Computed values

* α-GeTe, K_i: HSE06 (remark: the guest may have taken a host atom's site; this charge state isn't settled) shortest K–Ge bond length, q = +1 3.06 Å, shortest K–Te bond length, q = -1 3.22 Å
* diamond-cubic Ge, K_Ge: r2SCAN shortest K–Ge bond length, q = -1 2.79 Å, Δr(K) from the lattice site, q = -1 1.47 Å, shortest K–Ge bond length, q = -2 2.78 Å, Δr(K) from the lattice site, q = -2 1.45 Å, shortest K–Ge bond length, q = -3 2.85 Å, Δr(K) from the lattice site, q = -3 1.39 Å